Q: What does MS1 give for the (100) surface of tetragonal Mg2ZnO3 (#129) (film thickness 9.0 Å) (remark: doubtful: it includes the strain energy of another functional's geometry)?
A: The E_surf is 2.03 J/m².

Q: What does HSE give for a sheet of Ge6SnSe8 (R-3) (2 layers)?
A: The calculated lowest direct bandgap is 1.302 eV.

Task: estimate the HISS result for the (010) surface of Mg5Rh6Bi (Cmmm) (6.6 Å film).
Answer: work function φ 4.28 eV

Q: What does GGA-PBEsol give for the (100) surface of orthorhombic BaSrCdAs2 (#36) (film thickness 6.7 Å)?
A: The E_surf is 0.88 J/m².

Q: What does DFT-LDA give for a neutral Mg-on-La antisite in CaMg2LaAg4 (R-3m) (32-atom cell, from the pure elements) (remark: doubtful: it includes the strain energy of another functional's geometry)?
A: The formation energy E_f is 0.92 eV.

Q: What does MS1 give for L12 YPd3 (#221)?
A: The N(E) within ~0.4 eV of EF is 0.642 states/eV per atom.

Q: What does SCAN give for a neutral Ti_Ru center (next to 8 Ti) in tetragonal Ti2Ru3IrAl2 (#123) (pure-element reservoirs, 32-atom supercell) (remark: doubtful: it includes the strain energy of another functional's geometry)?
A: The formation energy E_f is 2.08 eV.

Task: estimate the r²SCAN result for a neutral Si_N center (next to 1 Ge) in rhombohedral ordered Sn1.5Ge0.5SiN4 (#160) (28-atom supercell).
Answer: largest host-atom relaxation distance 0.574 Å

Task: estimate the OFR2 result for a Ga_Pt center in tetragonal Pt2Cu3 (#84) (substituted fraction x = 1/12) (remark: doubtful: it includes the strain energy of another functional's geometry).
Answer: energy of substitution -0.86 eV

Task: estimate the HSE result for the (100) surface of Mg4PtCu (I422) (12.8 Å film).
Answer: calculated band-gap energy 0.00 eV

Q: What does r²SCAN give for the (101) surface of tetragonal BiTeS2O (#129) (film thickness 11.3 Å)?
A: The average nearest-neighbor distance ⟨dNN⟩ is 2.389 Å, the geometric slab thickness excluding atomic radii is 9.734 Å and the smallest interatomic separation is 2.138 Å.

Q: What does r2SCAN+rVV10 give for the (010) surface of orthorhombic Ge3O4 (#55) (film thickness 16.7 Å)?
A: The E_surf is 0.62 J/m².